Calculated properties

Q: What does r2SCAN-L give for the (001) surface plane of Ti2TaNb3 [P-1] (13.8 Å thick layer)?
A: The calculated band gap is 0.0 eV.

Task: estimate the hybrid DFT (HSE06) result for the (10-10) surface plane of ScZr3Ru4 [R-3m] (6.6 Å thick layer) (remark: doubtful: it includes the strain energy of another functional's geometry).
Answer: surface energy γ 2.7 J m⁻²

Task: estimate the optPBE-vdW result for the (11-20) surface plane of MgHgI2 [R-3m] (6.1 Å thick layer).
Answer: VBM depth below vacuum 6.0 eV

Task: estimate the hybrid DFT (HSE06) result for the (11-20) surface plane of Pd3Ge4 [R-3m] (3.9 Å thick layer) (remark: doubtful).
Answer: DOS near E_F (about ±0.2 eV) 0.331 states/eV per atom

Q: What does DFT (r2SCAN) give for the (100) surface plane of Ba2OHI [C2/m] (18.2 Å thick layer)?
A: The surface energy γ is 0.3 J m⁻².

Task: estimate the hybrid DFT (HSE06) result for the (110) surface of HfPdCuIn [F-43m] (9.1 Å film) (remark: doubtful: it includes the strain energy of another functional's geometry).
Answer: surface energy γ 1.6 J m⁻²

Q: What does DFT (r2SCAN) give for Ga7AlN5P3 [P3m1]?
A: The DOS near E_F (about ±0.4 eV) is 0.041 states/eV per atom.

Q: What does PET-OMAD-S (machine-learned potential) give for the (010) surface plane of InGa2P2Sb [Cm] (8.2 Å thick layer)?
A: The surface energy γ is 0.6 J m⁻².

Task: estimate the TASK result for a two-dimensional (2D) nanosheet of tungsten(IV) telluride [P-6m2] (1 layer thick).
Answer: VBM depth below vacuum 4.6 eV

Q: What does OFR2 give for a palladium-for-rhodium substitution in NbRhPtCu [I-4m2] (1 out of 8)?
A: The DOS near E_F (about ±0.4 eV) is 0.426 states/eV per atom.

Task: estimate the HSE12s result for the (110) surface plane of B2 VRu [Pm-3m] (8.4 Å thick layer).
Answer: work function φ 4.7 eV

Task: estimate the DFT (PBEsol) result for the (311) surface plane of fluorite-type radium difluoride (9.5 Å thick layer).
Answer: calculated E_g^dir 4.713 eV

Q: What does hybrid DFT (HSE06) give for a neutral N vacancy (next to 5 Mo and 1 Ti) in Ti5Mo3N4 [Pmm2] (24-atom cell, from the pure elements) (remark: doubtful: it includes the strain energy of another functional's geometry)?
A: The formation enthalpy is 1.7 eV.

Task: estimate the DFT (r2SCAN) result for a neutral palladium-on-tin antisite defect (site 5 of 5) in PdAu2Cu4Sn5 [P3m1] (supercell of 36 atoms).
Answer: DOS near E_F (about ±0.4 eV) 0.391 states/eV per atom

Q: What does DFT (r2SCAN) give for a titanium-for-scandium substitution (site 2 of 2) in Sc2Ga2AlN5 [R3m] (1 out of 8)?
A: The a is 3.044 Å, the length of lattice vector c is 36.88 Å, the ⟨d⟩ from the doped site to its 6 NNs is 2.138 Å and the ΔV/V (per-atom volumes) is -0.911 %.

Q: What does Stillinger-Weber (force field) give for CdHgZnS3 [P21]?
A: The minimum optical phonon frequency ω_min at the Γ point (imaginary modes negative) is 70.61 1/cm.